Calculated properties

| Compound | Space group | System | Theory | Result |
|---|---|---|---|---|
| Ga3N2P | P3m1 | neutral N vacancy (site 1 of 4), 36-atom cell | r²SCAN | DOS near E<sub>F</sub> (about ±0.4 eV) 0.131 states/eV per atom |
| AlBN<sub>2</sub> | P-4m2 | Pb on the Al site, 1/8 substitution | SevenNet-l3i5 (machine-learned potential) | substitution energy E<sub>sub</sub> 7.74 eV |